crystal & case & functional & remark & result \\
\hline
Hf$_{0.5}$Zr$_{0.5}$O$_2$ in the polar orthorhombic (Pca2₁) phase with anion-site N (3.12%) and compensating vacancies on 1.56% of the O sites & film orientation (111), biaxial strain -2%, one Hf$_{16}$Zr$_{16}$O$_{61}$N$_2$ SQS, switching path: uniform, via Pbcm, oxygen through the cation planes & r2SCAN+rVV10 & - & cell volume per cation at the saddle point 32.41 Å3; calculated electronic band gap (at the transition state) 3.14 eV \\
In-substituted wurtzite GaN (16.7% cation-site substitution) & (0001) film biaxially strained by -1%, one Ga$_{40}$In$_8$N$_{48}$ SQS, P reversal in 48 f.u., lowest path found, path unconstrained & r2SCAN+rVV10 & - & cell volume per cation at the saddle point 23.98 Å3; c/a ratio at the transition state 1.684; calculated electronic band gap (at the transition state) 1.84 eV \\
ZB GaN containing 8.33% zinc and 8.33% tin (cation basis) & relaxed lattice parameters and positions (zero stress), one Ga$_{40}$Zn$_4$Sn$_4$N$_{48}$ SQS, no configurational averaging & r2SCAN+rVV10 & - & cell volume normalised by the number of cation sites 23.29 Å3 \\
wz-Al$_{0.75}$Sc$_{0.25}$N with Si and compensating vacancies on 6.25% and 2.08% of the cation lattice sites, respectively & (0001) film biaxially strained by 0%, one Al$_{32}$Sc$_{12}$Si$_3$N$_{48}$ SQS, P reversal in 48 f.u., lowest path found, path unconstrained & r2SCAN+rVV10 & - & cell volume per cation at the saddle point 22.33 Å3; c/a ratio at the transition state 1.556; calculated electronic band gap (at the transition state) 3.09 eV \\
polar orthorhombic (Pca21) ZrO$_2$ with Nd on 6.25% of the cation sites and compensating vacancies on 1.56% of the O sites & ε = -2% (biaxial), (111) film, Zr$_{30}$Nd$_2$O$_{63}$ SQS supercell, uniform P reversal along the tetragonal-mediated path & r2SCAN+rVV10 & 4f levels left out & cell volume per cation at the saddle point 33.97 Å3; calculated electronic band gap (at the transition state) 3.92 eV \\
wurtzite AlN co-doped with Li (2.08% of cation sites) and Si (4.17% of cation sites) & stress-free, single Al$_{45}$Si$_2$LiN$_{48}$ special quasirandom structure, lowest-barrier path found without constraints for polarization reversal in 48 formula units & r2SCAN+rVV10 & - & cell volume per cation at the saddle point 21.05 Å3; c/a ratio at the transition state 1.615; calculated electronic band gap (at the transition state) 3.91 eV \\
polar orthorhombic (Pca21) HfO2 with Y on 6.25% of the cation sites and W on 3.12% of the cation sites & stress-free, one quasi-random Hf29Y2WO64 cell & r2SCAN+rVV10 & - & cell volume normalised by the number of cation sites 33.38 Å3; mean polar displacement of the anions from their fluorite sites 0.284 Å \\
rocksalt-structured GaN with 8.33% of its cation sites taken by Li and 8.33% by P & relaxed lattice parameters and positions (zero stress), one Ga$_{40}$Li$_4$P$_4$N$_{48}$ SQS, no configurational averaging & r2SCAN+rVV10 & - & cell volume normalised by the number of cation sites 18.92 Å3 \\
AlN, layered hexagonal, buckling suppressed by constraint, Y dopant on 8.33% of cation sites & epitaxially strained to the (0001) plane of the wurtzite phase at +2% biaxial strain, single Al$_{44}$Y$_4$N$_{48}$ SQS & r2SCAN+rVV10 & - & cell volume normalised by the number of cation sites 19.90 Å3; c/a 1.365; mean in-plane stress (tensile positive) -17.7 GPa \\
polar Pca2₁ phase of ZrO$_2$ with 6.25 cat.% La and 6.25 cat.% Ta & film orientation (001), biaxial strain +2%, one Zr$_{28}$La$_2$Ta$_2$O$_{64}$ SQS, switching path: uniform, via Pbcm, oxygen through the cation planes & r2SCAN+rVV10 & - & cell volume per cation at the saddle point 34.35 Å3; calculated electronic band gap (at the transition state) 3.85 eV \\
polar Pca2₁ phase of ZrO$_2$ with 6.25 cat.% Zn and 6.25 cat.% W & σ = 0, Zr$_{28}$Zn$_2$W$_2$O$_{64}$ SQS (one configuration), homogeneous P reversal through P4_2/nmc & r2SCAN+rVV10 & - & cell volume per cation at the saddle point 33.83 Å3; calculated electronic band gap (at the transition state) 3.13 eV \\
barium and niobium co-doped ZrO$_2$, antipolar orthorhombic phase (Pbca), at 6.25% and 12.5% of cation sites, respectively & relaxed lattice parameters and positions (zero stress), one Zr$_{26}$Nb$_4$Ba$_2$O$_{64}$ SQS, no configurational averaging & r2SCAN+rVV10 & - & cell volume normalised by the number of cation sites 34.24 Å3 \\
polar orthorhombic (Pca21) Hf0.5Zr0.5O2 with Ba on 3.12% of the cation sites and Ta on 6.25% of the cation sites & stress-free, one quasi-random Zr15Hf14Ta2BaO64 cell, uniform polarization reversal with the polar and spacer layers swapping roles & r2SCAN+rVV10 & - & cell volume per cation at the saddle point 34.14 Å3; calculated electronic band gap (at the transition state) 4.30 eV \\
polar Pca2₁ phase of Hf$_{0.5}$Zr$_{0.5}$O$_2$ with 6.25 cat.% Ge and 6.25 cat.% Ti & σ = 0, Hf$_{14}$Zr$_{14}$Ge$_2$Ti$_2$O$_{64}$ SQS (one configuration), homogeneous P reversal through Pbcm, O anions traversing the metal planes & r2SCAN+rVV10 & - & cell volume per cation at the saddle point 32.09 Å3; calculated electronic band gap (at the transition state) 3.56 eV \\
Al/W co-doped tetragonal HfO$_2$ (P42/nmc) with 6.25% Al and 3.12% W on the cation sites & relaxed lattice parameters and positions (zero stress), one Hf$_{29}$Al$_2$WO$_{64}$ SQS, no configurational averaging & r2SCAN+rVV10 & the tetragonal cell is distorted, and is tetragonal only on average & cell volume normalised by the number of cation sites 33.07 Å3 \\
polar orthorhombic (Pca21) Hf$_{0.5}$Zr$_{0.5}$O$_2$ with Er on 6.25% of the cation sites and compensating vacancies on 1.56% of the O sites & film orientation (001), biaxial strain -2%, one Hf$_{15}$Zr$_{15}$Er$_2$O$_{63}$ SQS, switching path: uniform, via Pbcm, oxygen through the cation planes & r2SCAN+rVV10 & 4f levels left out & cell volume per cation at the saddle point 32.65 Å3; calculated electronic band gap (at the transition state) 3.55 eV \\